Calculated properties

formula	system	theory	remark	result
vacuum-separated Hf₀.₅Zr₀.₅O₂ (001) slab containing 6 cation planes and constructed from the tetragonal structure (space group P42/nmc)	indices for lattice parameters 3.6, 3.6 and 5.2 Å, cation planes alternately Hf and Zr, ε_biaxial = -1.5%, pristine surfaces	one-shot HSE06 on r²SCAN+rVV10 orbitals and geometries	this method missed its lab check; the k-mesh can miss a band edge	bulk-referenced ionization potential (average of the two surfaces) 8.94 eV
a free-standing (100) film of 6 cation layers cut from monoclinic (P21/c) ZrO2	with 1 × (O replaced by 2 F) on each face per 28 Å² cell	r²SCAN+rVV10	not checked against measurements; the k-mesh can miss a band edge	IP (average of both sides) 9.00 eV; electron affinity averaged over both surfaces 4.70 eV; computed band gap (counting any surface states) 4.30 eV
free-standing (010) slab of polar orthorhombic (Pca21) HfO₂ with 6 cation layers	c is the polar axis, 3 O exchanged for 2 N, 1× per 26 Å² on each surface	one-shot HSE06 on r²SCAN+rVV10 orbitals and geometries	this method missed its lab check; the k-mesh can miss a band edge	bulk-referenced ionization potential (average of the two surfaces) 8.32 eV